Computed values

ML HfOI$_{2}$ (structure type: NbOI$_{2}$), relaxed from a polar start / DFT-PBEsol (remark: not checked against measurements; it has no polar well) / lattice constant along the metal-oxygen chain axis 3.957 angstrom / unit-cell length along the halogen-bridged direction 8.102 angstrom / thickness measured from the bottom atomic plane to the top atomic plane 4.14 angstrom / metal dimerization Δ = d$_{long}$ − d$_{short}$ of the M–M distances across the halogen bridges 0.000 angstrom
ML TiOF$_{2}$ (structure type: NbOI$_{2}$), relaxed from a polar start / DFT-PBEsol (remark: not checked against measurements; the polar form is unstable; another form is lower than the polar one) / lattice constant along the metal-oxygen chain axis 3.744 angstrom / unit-cell length along the halogen-bridged direction 6.084 angstrom / thickness measured from the bottom atomic plane to the top atomic plane 2.48 angstrom / metal dimerization Δ = d$_{long}$ − d$_{short}$ of the M–M distances across the halogen bridges 0.000 angstrom / in-plane polarization P_2D 244 pC/m / metal-ion effective charge averaged over its polar off-centering 9.3 e
ML NbOF$_{2}$ (structure type: NbOI$_{2}$), relaxed from a polar start / DFT-PBEsol (remark: not checked against measurements; another form is lower than the polar one) / lattice constant along the metal-oxygen chain axis 3.845 angstrom / unit-cell length along the halogen-bridged direction 5.911 angstrom / thickness measured from the bottom atomic plane to the top atomic plane 3.14 angstrom / metal dimerization Δ = d$_{long}$ − d$_{short}$ of the M–M distances across the halogen bridges 0.530 angstrom / in-plane polarization P_2D 123 pC/m / metal-ion effective charge averaged over its polar off-centering 10.3 e
monolayer of NbOI$_{2}$-type NbOClI (Cl and I on alternate bridges, with the metals paired across Cl), relaxed from a polar start / r²SCAN+rVV10 (remark: not checked against measurements) / lattice constant along the metal-oxygen chain axis 3.876 angstrom / unit-cell length along the halogen-bridged direction 7.177 angstrom / thickness measured from the bottom atomic plane to the top atomic plane 3.92 angstrom / metal dimerization Δ = d$_{long}$ − d$_{short}$ of the M–M distances across the halogen bridges 1.310 angstrom / in-plane polarization P_2D 119 pC/m / metal-ion effective charge averaged over its polar off-centering 9.8 e